Simulation summary

formula; symmetry; system; functional; volume [Å³/atom]
Y2Zr2O7 pyrochlore; -; +3.6% uniaxial strain along [001]; DFT (PBEsol); 13.1
CrRuCo4Al2; No. 166; -; DFT (r2SCAN); 11.9
ordered LaLiHf0.5Zr0.5Pt2; No. 21; -; AM05; 20.3
ordered InTe0.5Se0.5; No. 156; P3m1 order with 17% unlike pairs; rev-vdW-DF2; 32.9
Ba2SrO3; No. 71; Imm2 order; SevenNet-0 (machine-learned potential); 20.6
SnGe5SeTe5; No. 8; -3% uniaxial strain along [001]; DFT (r2SCAN); 28.1
Sn3PtS2Se6; No. 10; -; r²SCAN+D3(BJ); 24.3
Cs4CdAs2; No. 166; -; DFT (LDA); 43.5